{"formula": "ordered Ti0.75Zr0.25O2", "sg": "P-42m", "xc": "r2SCAN", "volume [Å³ per atom]": 10.2}
{"formula": "(110)-oriented B2 RuTi surface", "case": "8.7-Å-thick slab", "xc": "r2SCAN", "work function [eV]": 4.65}
{"formula": "Ag2GaAlO4", "sg": "P-3m1", "case": "Sn substituting for Ga, 1 in 4", "xc": "PW91", "remark": "doubtful: it includes the strain energy of another functional's geometry", "substitution energy [eV]": 1.73}
{"formula": "Li2HCl", "sg": "R-3m", "case": "(11-20) surface, 8.3 Å film", "xc": "PW91", "ionization energy [eV]": 5.32}
{"formula": "ordered AlP0.25As0.75", "sg": "I-42m", "xc": "MACE-MPA-0 (machine-learned potential)", "elastic constant C44 [GPa]": 51.85, "Poisson's ratio (Hill average)": 0.310, "Vickers hardness (empirical estimate) [GPa]": 5.815, "longitudinal speed of sound in a polycrystal [km/s]": 6.482, "transverse speed of sound in a polycrystal [km/s]": 3.400, "elastic Debye temperature [K]": 400.1}
{"formula": "Ti2TaCo6Al3", "sg": "Pmm2", "xc": "LDA", "density of states within about 0.4 eV of the Fermi level [states/eV per atom]": 0.765, "largest spin moment on one atom [μB]": 0.001}
{"formula": "CuPt-type In0.5Ga0.5P", "case": "Sn(In) defect, sublattice concentration 1/7", "xc": "PBEsol", "lattice constant a [Å]": 4.006, "lattice constant c [Å]": 19.75, "mean distance from the doped site to its 4 nearest neighbours [Å]": 2.521, "change in volume per atom [%]": 0.754}
{"formula": "(11-20)-oriented wurtzite ZnTe surface", "sg": "P6_3mc", "case": "4.3-Å-thick slab", "experiment": "ZnTe (cubic, F-43m): electron affinity = 3.5 eV", "xc": "BLYP", "electron affinity [eV]": 2.07}
{"formula": "Na2TaNbO6", "sg": "R3", "xc": "r2SCAN", "remark": "doubtful", "hole mass (harmonic mean over directions) [m_e]": 3.438}
{"formula": "MnFe2Pt3Ni6", "sg": "Pmm2", "case": "Li substituting for Ni (site 1 of 6), 16.7% Li", "xc": "PBE", "density of states within about 0.4 eV of the Fermi level [states/eV per atom]": 0.778, "spin polarisation near the Fermi level [%]": -27.10, "net spin moment of the cell [μB]": 13.4, "largest spin moment on one atom [μB]": 3.431}
{"formula": "(0001)-oriented TiGe surface", "sg": "P6_3/mmc", "case": "10.1-Å-thick slab", "xc": "PBE", "work function [eV]": 4.61}
{"formula": "(11-20)-oriented wurtzite BP surface", "sg": "P6_3mc", "case": "11.2-Å-thick slab", "xc": "LAK", "remark": "doubtful: it includes the strain energy of another functional's geometry", "surface energy [J/m²]": 1.71}
{"formula": "(100)-oriented Sc2AlN3 surface", "sg": "C2/m", "case": "9.2-Å-thick slab", "xc": "LDA", "surface energy [J/m²]": 3.25}
{"formula": "(10-10)-oriented wurtzite CuCl surface", "sg": "P6_3mc", "case": "6.4-Å-thick slab", "xc": "PBEsol", "surface energy [J/m²]": 0.08}
{"formula": "WTaS4", "sg": "P-6m2", "xc": "PBE", "density of states within about 0.4 eV of the Fermi level [states/eV per atom]": 0.334}
{"formula": "Li", "sg": "R-3m", "experiment": "Li (phase not stated): band gap = 0 eV (a metal, no gap)", "xc": "WC", "theoretical band gap [eV]": 0.00}
{"formula": "Cu2AgTaSe4", "sg": "P-42m", "xc": "PET-OMat-S (machine-learned potential)", "remark": "doubtful: the cell and its end members may not have kept one structure", "energy of mixing from Cu3TaSe4 and Ag3TaSe4 in the P-43m structure [meV/atom]": -5.796}
{"formula": "HfSnO4", "sg": "Cmmm", "case": "Vac(Hf)^{0} defect, 24-atom cell, μ_i = μ_i(pure element)", "xc": "PBE", "formation energy [eV]": 16.68}
{"formula": "CaInSb", "sg": "R3m", "xc": "PBEsol", "volume [Å³ per atom]": 30.5}
{"formula": "BN", "case": "sheet", "xc": "HSEsol", "ionization energy [eV]": 6.67}
{"formula": "8H-SiC", "sg": "P63mc", "case": "P substituting for C (site 2 of 4), 12.5% P", "xc": "PBE+D3(BJ)", "remark": "doubtful", "net spin moment of the cell [μB]": 0.200, "largest spin moment on one atom [μB]": 0.015}
{"formula": "Sc3In2GaN6", "sg": "C2/m", "xc": "PET-OMAD-S (machine-learned potential)", "formation energy [eV per atom]": -0.98}
{"formula": "Ga4In4AsP3Sb4", "sg": "P3m1", "xc": "PBE", "density [g/cm³]": 5.060, "mean distance to the nearest neighbour [Å]": 2.531, "lattice constant a [Å]": 8.625, "lattice constant c [Å]": 7.096, "mean distance from As to its 4 nearest neighbours [Å]": 2.636, "mean distance from P to its 4 nearest neighbours [Å]": 2.561}
{"formula": "ZnFe2O4", "sg": "I41/amd", "experiment": "ZnFe2O4 (spinel, Fd-3m): ordered moment = 4 μB (for Fe, extrapolated to 0 K)", "xc": "PBE", "largest spin moment on one atom [μB]": 3.786}